DFT results

Crystal, Symmetry, Case, Method, Remark, Result
triclinic CaGe₂O₅, -, "ε_biax = +2% in the (100) plane, all other strains zero", HSE, -, "calculated direct gap Eg,dir 4.192 eV; ⟨σ∥⟩ (tension positive) 6.623 GPa"
CoNi₃, "R-3m, rhombohedral", (0001) in-plane biaxial strain of +0.8%, HISS, -, calculated energy gap 0.00 eV
Ca₂MgZnGa₄Al₂, "C222, orthorhombic", -, GGA-PBEsol, -, compression modulus 62 GPa
Fe3PdO, Pm-3m, -, r²SCAN, without LO-TO splitting, highest Γ-point phonon frequency 578 cm⁻¹
CsKS, "F-43m, cubic", -, MACE-MPA-0+D3(BJ) (machine-learned potential), -, average volume per atom 39.1 Å³ per atom
Zn₃S₂Te, "P3m1, trigonal", (0001) in-plane biaxial strain of -1%, PBEsol0, -, calculated energy gap 1.80 eV
AgCuZnSiSe₄, "I-4, tetragonal", (100) in-plane biaxial strain of -1%, PET-MAD-S 1.6 (machine-learned potential), -, energy difference ΔE with respect to the unstrained lattice 0.992 meV atom⁻¹; ⟨σ∥⟩ (tension positive) -0.683 GPa
InGaAl₃N₅, "R3m, rhombohedral", "ε_biax = +3% in the (0001) plane, all other strains zero", r²SCAN, -, calculated energy gap 1.68 eV
WMo₂, "Cmcm, orthorhombic", -, PBEsol+DMFT, -, highest long-lived on-site d-electron moment in the paramagnetic (PM) phase 0.033 μB; highest instantaneous on-site magnetic moment of the d electrons 1.738 μB; QP mass enhancement 1.070
Rb₂Cd₂F₄BrCl, "I4mm, tetragonal", -, WC, -, average volume per atom 23.4 Å³ per atom
LaTi₂MgC, "P4/mmm, tetragonal", -, r²SCAN, -, average volume per atom 19.7 Å³ per atom
Li₂ZnIn₂Se₄S, "Cm, monoclinic", -, r²SCAN, -, lattice constant a 21.34 Å; unit-cell parameter b 4.108 Å; c 5.874 Å; volumetric mass density 4.405 g/cm³; average nearest-neighbour interatomic distance 2.455 Å; conventional unit-cell parameter β 105.8 °
RuCuZn₂, "P4/mmm, tetragonal", -, MACE-MPA-0 (machine-learned potential), -, lowest q = 0 optical phonon frequency ν_opt (minus sign if imaginary) 117.0 cm⁻¹
WMo₃Se₈, "P-6m2, hexagonal", "+1.5% strain along [11-20], no Poisson relaxation", r2SCAN+rVV10, -, energy difference ΔE with respect to the unstrained lattice 2.641 meV atom⁻¹; σ_uniaxial (tensile > 0) 2.682 GPa
IrCu, "R-3m, rhombohedral", -, HSE, without LO-TO splitting, highest Γ-point phonon frequency 245 cm⁻¹
strontium gallate, "P2₁/m, monoclinic", -, r2SCAN0, -, "calculated direct gap Eg,dir 6.168 eV"
NaInSe₂, "R3m, rhombohedral", -, r²SCAN, -, lattice thermal conductivity (κxx + κyy + κzz)/3 at 300 K 1.887 W m⁻¹ K⁻¹; κ_lat ⊥ c at 300 K 2.296 W m⁻¹ K⁻¹; lattice thermal conductivity in the c direction at 300 K 1.069 W m⁻¹ K⁻¹; average κL at 300 K (isotopically pure) 1.894 W m⁻¹ K⁻¹
GaAl₂P₃, "P3m1, trigonal", under 2 GPa pressure, PBEsol on HSE06 bands with spin–orbit coupling, -, "300 K electron mobility averaged over x, y and z 473.5 cm² V⁻¹ s⁻¹; μe,ab (300 K) 471.1 cm² V⁻¹ s⁻¹; electron mobility along the c axis at 300 K 478.4 cm² V⁻¹ s⁻¹; isotropically averaged hole mobility (T = 300 K) 141.2 cm² V⁻¹ s⁻¹; hole mobility perpendicular to the c axis at 300 K 167.1 cm² V⁻¹ s⁻¹; hole mobility parallel to c at T = 300 K 89.29 cm² V⁻¹ s⁻¹"
Cs3AsO4, P63, -, LDA, -, calculated energy gap 2.21 eV
Hf₄Si₃Ge, "Pm, monoclinic", -, LDA, doubtful: it includes the strain energy of another functional's geometry, enthalpy of formation -0.85 eV/atom
Ti₂In₂N, "R-3m, rhombohedral", -, GGA-PBEsol, -, compression modulus 113 GPa
InGaB₃As₅, "Cm, monoclinic", -, LDA, doubtful: it includes the strain energy of another functional's geometry, mixing energy relative to InGa₄As₅ and InB₄As₅ in the Imm2 structure 56.77 meV atom⁻¹
Cs2CaCl2I2, I4/mmm, +3% uniaxial strain along [100], B3PW91, -, calculated energy gap 5.75 eV
Pd₄InGaAl₄, "C2/m, monoclinic", -, HSE12s, -, calculated energy gap 0.00 eV